Calculated properties

## cubic O₃SrTi (Pm3̄m)
r2SCAN results
r2SCAN electronic dielectric constant: 5.64
expt.: electronic permittivity 5.2 (perovskite)

## MnSe₄Ti (P2/m)
HSE06 results
calculated Eg: 0.00 eV

## La₂Ru₂Y₃ (C2/c)
r2SCAN results
net spin moment: 0.00 μB per atom

## Ga₉Ho₃Pt₂ (Immm)
r2SCAN results
remark: +1.45 eV on another face
E_ads(H) − E_ads(S) (r2SCAN): 2.14 eV

## Ni₃Pa (R3̄m)
r2SCAN results
bulk modulus B: 185 GPa

## Co₄FeMn₃ (P4/mmm)
r2SCAN+rVV10 results
largest site-resolved magnetic moment: 3.11 μ_B
saturation magnetization: 2.19 T
modulus of the electron spin polarization P(EF): 82 %
FM stabilisation energy against the most favourable competing order: 91 meV per magnetic atom

## Br₃InMg (Pnma), (103) face
r2SCAN+rVV10 results
γ_surf: 0.23 J/m2

## ordered Mg₀.₅Cd₀.₅Se (Pmn2₁)
r2SCAN+rVV10 results
bulk modulus B: 52 GPa

## perovskite O₃RuY, (121) face
r2SCAN results
energy of adsorption Ead of H bound to an anion: -0.70 eV

## La₄Pd₃Sn (Pmm2)
r2SCAN+rVV10 results
surface energy for the energetically favored orientation and termination: 0.97 J/m2

## MgZrAl2 (P4/mmm)
r2SCAN results
elastic shear modulus: 75 GPa
Young modulus: 177 GPa

## ordered Mg₀.₇₅Zn₀.₂₅Se (P4̄3m)
r2SCAN+rVV10 results
density ρ: 3.75 g/cm^3
ΔE vs. competing phases: 31 meV atom⁻¹
atomisation energy per atom: 3.52 eV per atom

## OsCu48Sn15 (Fmm2)
r2SCAN results
bulk modulus B: 125 GPa

## Mn₂Sc (Cmcm), (010) face
r2SCAN results
WF: 3.61 eV

## IrMgY (Pnma)
r2SCAN results
calculated Eg: 0.00 eV

## Cu16Cd7Si9Se24S8 (Cm), no spin
r2SCANh results
volume per atom: 21.4 Å^3/atom

## CaPt4Ga2 (P42/mnm), (201) surface
PBEsol results
WF: 4.43 eV

## InKTe₂ (I4/mcm)
r2SCAN results
density ρ: 4.82 g/cm^3
ΔE vs. competing phases: -74 meV atom⁻¹
atomisation energy per atom: 2.84 eV per atom

## BiRhSb (P2₁/c)
r2SCAN results
bulk modulus B: 102 GPa

## AsGaSZn (R3m)
DD-r2SCANH with spin-orbit coupling results
calculated Eg: 2.05 eV

## ZnZr6N4 (P63/mmc)
r2SCAN results
remark: the magnetic order is undecided
net spin moment: 0.07 μB per atom

## ordered Hf₁.₇₅Zr₀.₂₅CN₄ (P3m1)
r2SCANh results
calculated Eg: 3.40 eV

## In₂SnTe (I4̄2d)
HSE06 results
calculated min. direct gap: 0.23 eV
density ρ: 5.41 g/cm^3
ΔE vs. competing phases: 16 meV atom⁻¹

## Ag2MgGeSe4 (I-4), As on Se's site
the study of a defect (r2SCAN+rVV10, against HSE06's band edges) results
ΔHf of the defect at EF = E_VBM + Eg/2 in its most favorable growth limit: 1.33 eV

## Ag₂MgS₄Si (Pc)
HSE06 results
volume per atom: 21.9 Å^3/atom

## CdCuInSe₃ (I4̄2d)
r2SCAN+rVV10 results
ΔEf: -0.59 eV per atom

## BiLiO₆Si₂ (C2/c), neutral O vacancy (VO), under oxygen-rich conditions
r2SCAN results
formation energy: 5.06 eV

## MoZn₇ (Fm3̄m), (110) face
PBEsol results
γ_surf: 1.48 J/m2

## Ca2RhZn3 (R-3m)
r2SCAN results
net spin moment: 0.00 μB per atom

## ordered Hf₀.₅Zr₀.₅CuGa (Pmc2₁)
r2SCAN results
elastic shear modulus: 72 GPa
Young modulus: 185 GPa

## Ge₂Sc₇Te₂ (Imm2), (001) face
r2SCAN results
γ_surf: 0.96 J/m2

## α-Nd₂S₃
a search for surface states (r2SCAN+rVV10) results
remark: 4f levels left out
semilocal-DFT surface bandgap: 1.03 eV